Compound, Symmetry, System, Method, Remark, Result
Ca6Pd5(001), I4/mmm, -, the study of adsorption in HSE06+D4 (starting from r2SCAN's structures), -, E_ads(O) from HSE06+D4 -1.46 eV; OH adsorption energy (HSE06+D4) -2.01 eV; ΔΔE_ads(O − OH) with the D4-corrected HSE06 hybrid functional 0.55 eV
TiCrC2(10-10), P6_3/mmc, -, the study of adsorption in HSE06+D4 (starting from r2SCAN's structures), -, E_ads(O) from HSE06+D4 0.13 eV
CuPt-ordered Ga2AsP, R3m, (11-20) surface, the study of adsorption in HSE06+D4 (starting from r2SCAN+rVV10's structures), -, E_ads(O) from HSE06+D4 0.76 eV; E_ads(S) from HSE06+D4 -0.27 eV; difference in adsorption energies ΔE_ads(O) − ΔE_ads(S) from D4-corrected HSE06 1.03 eV
BeSiAsP(010), Cc, -, the study of adsorption in HSE06+D4 (starting from r2SCAN's structures), -, E_ads(O) from HSE06+D4 0.08 eV; E_ads(S) from HSE06+D4 -0.40 eV; difference in adsorption energies ΔE_ads(O) − ΔE_ads(S) from D4-corrected HSE06 0.481 eV
ZnIn2Te4, I-4, (001) surface, the study of adsorption in HSE06+D4 (starting from r2SCAN+rVV10's structures), -, E_ads(O) from HSE06+D4 1.86 eV; E_ads(S) from HSE06+D4 0.52 eV; difference in adsorption energies ΔE_ads(O) − ΔE_ads(S) from D4-corrected HSE06 1.33 eV
AgHgSe(201), C2/m, -, the study of adsorption in HSE06+D4 (starting from r2SCAN's structures), -, E_ads(O) from HSE06+D4 2.40 eV; E_ads(S) from HSE06+D4 0.18 eV; difference in adsorption energies ΔE_ads(O) − ΔE_ads(S) from D4-corrected HSE06 2.214 eV
Sc2AlSi, Amm2, (001) surface, the study of adsorption in HSE06+D4 (starting from r2SCAN's structures), -, E_ads(O) from HSE06+D4 -2.05 eV
YMoB4(041), Pbam, -, the study of adsorption in HSE06+D4 (starting from r2SCAN's structures), -, E_ads(O) from HSE06+D4 -1.87 eV; E_ads(S) from HSE06+D4 -2.84 eV; difference in adsorption energies ΔE_ads(O) − ΔE_ads(S) from D4-corrected HSE06 0.968 eV
AgHg2InTe4(001), I-42m, -, the study of adsorption in HSE06+D4 (starting from r2SCAN+rVV10's structures), -, E_ads(O) from HSE06+D4 2.03 eV; E_ads(S) from HSE06+D4 0.63 eV; difference in adsorption energies ΔE_ads(O) − ΔE_ads(S) from D4-corrected HSE06 1.397 eV
Ag2HgGeTe3Se, Cm, (010) surface, the study of adsorption in HSE06+D4 (starting from r2SCAN+rVV10's structures), -, E_ads(O) from HSE06+D4 1.37 eV; E_ads(S) from HSE06+D4 0.20 eV; difference in adsorption energies ΔE_ads(O) − ΔE_ads(S) from D4-corrected HSE06 1.169 eV
skutterudite RhAs3(100), -, slab: large, the study of adsorption in HSE06+D4 (starting from r2SCAN's structures), on one of two sides that nearly tie, E_ads(O) from HSE06+D4 0.81 eV; difference in adsorption energies ΔE_ads(C) − ΔE_ads(O) from D4-corrected HSE06 2.534 eV
Ta5Nb2W5(010), C2/m, -, the study of adsorption in HSE06+D4 (starting from r2SCAN's structures), -, E_ads(O) from HSE06+D4 -2.679 eV